Calculated properties

An Al atom (in C3H8AlO2; bonded to 2 O, and to 3 O of the surface) of the adsorbed product of the step O-AlMe(OiPr)* + H2O → O-Al(OH)(OiPr)* + CH4 (earlier: AlMe2(OiPr) monomer binds at O-H and loses Me as CH4) on hydroxylated α-Al2O3(0001) surface with 15.3 bridging OH groups per nm² (coverage = 0.73/nm2) was studied in r2SCAN ΔSCF on r2SCAN+rVV10 geometries (remark: its lab check passed, but had no case like this; the product may have lower forms), where its aluminum 2p3/2 core-electron binding energy shift (ΔCEBE) from the same level in the substrate equals 0.33 eV and its initial-state Al 2p3/2 chemical shift referenced to the substrate signal equals -0.09 eV. Within HSE06, tetragonal P42/nmc ZrO2 with Si and Sn substituting 3.12% and 3.12% of the cations, respectively (zero pressure, one Zr30SiSnO64 SQS) (remark: not checked against measurements) is found to have a calculated band gap (counting any defect levels) of 5.7 eV.